Computed values

At the r²SCAN level, beta-Li3TaO4 shows a modulus of rigidity of 65 GPa and a modulus of elasticity in tension of 161 GPa.